Computed values

C4 Mo2 Nb1 Si1 in P3m1, ordered, space group P3m1, 10% unlike pairs | PET-OMat-S (machine-learned potential) | formation energy: 0.28 eV/atom
C2H7ClN4O4S in P-1 | LDA (remark: doubtful: it includes the strain energy of another functional's geometry) | formation energy: -0.51 eV/atom
Ti3TaCu3 in R3m | GGA-PBEsol | formation energy: 0.13 eV/atom
Fe4 Mn4 Pt1 in I4/mmm | GGA-PBEsol | formation energy: -0.01 eV/atom
Au2 Ge1 O3 in P2<sub>1</sub>/m | GAM (remark: doubtful: it includes the strain energy of another functional's geometry) | formation energy: -0.53 eV/atom
C4 Cr1 Mo2 W1 in Imm2, ordered, space group Imm2, 67% unlike pairs | r²SCAN | formation energy: -0.09 eV/atom
Co3 Sc2 Zr1 in P4/mmm | N12 (remark: doubtful: it includes the strain energy of another functional's geometry) | formation energy: -0.37 eV/atom
ordered Sb<sub>2</sub>S<sub>0.5</sub>Se<sub>2.5</sub> in C2/m | PET-OMat-S (machine-learned potential) | formation energy: -0.20 eV/atom
CsCl-type LaIn | MACE-MPA-0 (machine-learned potential) | formation energy: -0.52 eV/atom
O7 Ti2 V2 in Fd-3m | HSE06 | formation energy: -2.85 eV/atom
Au3 Li3 Mn2 in Pmmm | r²SCAN (remark: not the ground state) | formation energy: -0.34 eV/atom
Cd1 Hg2 S5 Zn2 in R3m | HSE06 | formation energy: -0.62 eV/atom
Mo2 Pb2 Se10 V1 in P-3m1 | PET-OMat-S (machine-learned potential) (remark: doubtful: it includes the strain energy of another functional's geometry) | formation energy: -0.20 eV/atom
In1 Mn2 Ta1 in P4/mmm, ferromagnetic order | r²SCAN (remark: doubtful) | formation energy: -0.07 eV/atom
Mo3 S7 Se1 Ta1 in P3m1 | r²SCAN (remark: doubtful: it includes the strain energy of another functional's geometry) | formation energy: -1.01 eV/atom
ordered FeI<sub>2.5</sub>Br<sub>0.5</sub> in Cm | PET-OMat-S (machine-learned potential) (remark: doubtful: it includes the strain energy of another functional's geometry) | formation energy: -0.29 eV/atom
Nb1 Sb1 Sc2 in P4/mmm | LDA (remark: doubtful: it includes the strain energy of another functional's geometry) | formation energy: -0.37 eV/atom
Au4 Co3 Ir1 Te8 in R-3m | SevenNet-l3i5 (machine-learned potential) | formation energy: -0.10 eV/atom
MnCoGe in P63/mmc | GGA-PBEsol | formation energy: -0.23 eV/atom
Hg1 Pb4 Se1 Te4 in I4mm | HSE06 | formation energy: -0.37 eV/atom
C3 N3 Nb5 W1 in P3m1 | BEEF-vdW (remark: doubtful: it includes the strain energy of another functional's geometry) | formation energy: -0.61 eV/atom
Co3 Cu1 Ru3 in R3m | PET-OMat-S (machine-learned potential) | formation energy: 0.21 eV/atom
Cu2 Ni1 in Cmcm | LDA | formation energy: 0.03 eV/atom
P1 Pd3 Pt1 in C2/m | mBEEF | formation energy: -0.43 eV/atom
Ir1 La1 P1 Si1 in P4/nmm | RPA@r²SCAN | formation energy: -1.18 eV/atom
H1 Sb1 Te2 in C2/m | SCAN (remark: doubtful: it includes the strain energy of another functional's geometry) | formation energy: 0.07 eV/atom
TaIr3Al2 in P4/mmm | r²SCAN | formation energy: -0.98 eV/atom
Fe1 O9 Ru1 Sr3 Zr1 in P3m1 | r²SCAN | formation energy: -2.63 eV/atom
Re3 S3 Se2 Te1 in Cm | rev-vdW-DF2 | formation energy: -0.25 eV/atom
In2 N1 Ti6 in P-3m1 | r²SCAN+SOC | formation energy: -0.66 eV/atom
Cd1 Pb3 Se4 in I-42m | MACE-MPA-0 (machine-learned potential) | formation energy: -0.44 eV/atom
Ni1 Pd3 in Cmmm | RPA@PBEsol (remark: doubtful: it includes the strain energy of another functional's geometry) | formation energy: -0.01 eV/atom